Simulation summary

## bare TiN(100) versus amorphous SiO2 with 4.1 OH per nm², initial uptake of MoCl5 after the inhibitor benzotriazole (100 Pa; a full layer wherever it stays), precursor at 10 Pa
transition-state theory on optB88-vdW//r2SCAN+rVV10 (no better than guessing on published processes) results
remark: r2SCAN+rVV10 missed its lab check on sticking probabilities; first steps on ideal surfaces, not a film's selectivity; one patch of a glass that a learned potential made; the slab has a lower form; this approach missed its lab check on selectivity; uptake on SiO2 may be too low; uptake on TiN(100) may be too low
log10 of the uptake rate on TiN(100) over that on SiO2 (250 °C): -39.6
log10 of the uptake rate on TiN(100) over that on SiO2 (400 °C): -31.1